Calculated properties

Calculations on NbKS2 [#187] with HSE06 yield a calculated bandgap of 1.13 eV.
With r2SCAN+U, we obtain for LuCu2O4 [C2/c] a largest site-resolved magnetic moment of 0.64 Bohr magnetons, a volume magnetization μ0M of 0.00 T and a magnetic energy difference ΔE = E_other − EFM (lowest-energy other order) of -3 meV per magnetic atom.
Calculations on the (311) face of Rh2ZrY4N [#15] with PBEsol yield a WF of 2.82 eV.
With HSE06, with r2SCAN's spin-orbit correction, we obtain for CeBaP2 [#166] (wavelength: 850, thickness: 1500, diameter: 20, bias: 2, gap: HSE06, bands: hse06) a calculated photodiode band gap of 0.97 eV.
With r²SCAN, we obtain for the (201) face of PdMg3P2 [#115] (remark: may be polar) a surface energy γ of 0.69 J/m^2.
With r²SCAN, we obtain for NaK2PO4 [#62] a total magnetic moment per atom of 0.00 μB per atom.
Calculations on phenacite (Be2SiO4) (temperature: 300) with PBEsol yield a largest eigenvalue of the κl tensor at 300 K (Peierls–Boltzmann equation, DFT-PBEsol) of 75.83 W/m·K, an average κL at 300 K without isotope scattering (PBEsol, phonon BTE) of 56.68 W/m·K, a τ_4ph⁻¹/τ_tot⁻¹ of heat-carrying modes (300 K, BTE, PBEsol) of 3.0 %, a MFP above which phonons contribute half of κL at 300 K from the Boltzmann transport equation with PBEsol of 166.6 nm, an a-axis lattice thermal conductivity at 300 K (BTE, PBEsol) of 46.42 W/m·K and a κph,b (300 K, PBEsol BTE) of 46.42 W/m·K.
Calculations on Sn3Te2Se [Pnma] (temperature: 900, bands: hse06, carriers: electrons, doping: 19) with strained cells' stresses (r2SCAN+rVV10) yield a longitudinal modulus M passed to AMSET of 48 GPa.